formula & symmetry & method & volume [Å³ per atom] \\
\hline
Al$_{6}$Cu$_{2}$NiPt & P3m1, no. 156 & DFT (r2SCAN) & 14.7 \\
Zn$_{2}$Os$_{2}$LaC & P4/mmm, no. 123 & OFR2 & 15.8 \\
NiTiSrAs$_{2}$ & I$\bar{4}$m2, no. 119 & DFT (r2SCAN) & 20.3 \\
Sn$_{3}$NiFe$_{2}$ & Cmmm, no. 65 & DFT (LDA) & 16.4 \\